Computed values

With DFT (r2SCAN), we obtain for Mg3Pt2CuGa3 (P-62m) (remark: doubtful: the k-mesh, or the interpolation on it, may be too coarse) a lattice constant a of 6.943 Å and a c-axis length of 3.512 Å.